Simulation summary

Calculations on PdW23N48 (C222) with r²SCAN yield a crystal density of 5.59 g/cm³, an energy above the lowest-energy combination of other phases of 280 meV atom⁻¹ and a cohesive energy Ec of 5.97 eV per atom. Calculations on monoclinic rhodium aluminum germanide RhAlGe (P2_1/m, no. 11) with r²SCAN yield an enthalpy of formation of -0.48 eV per atom.